When the (010) surface of FeBi2HfO6 (P21/c) (9.0 Å film) is calculated with DFT (PBEsol), the surface energy per unit area is 0.73 J/m². We ran hybrid DFT (HSE06) on a (010)-oriented surface of orthorhombic AuAl (Pnma) (d_slab = 7.0 Å) (remark: doubtful: it includes the strain energy of another functional's geometry) and found that its surface energy per unit area is 1.17 J/m². When a (010)-oriented surface of orthorhombic Ba2AuCu (Amm2) (d_slab = 6.8 Å) is calculated with PET-OMAD-S (machine-learned potential), the surface energy per unit area is 0.55 J/m². When a (11-20)-oriented surface of rhombohedral ZnReF6 (R-3) (d_slab = 7.8 Å) is calculated with SevenNet-l3i5 (machine-learned potential), the surface energy per unit area is 0.57 J/m².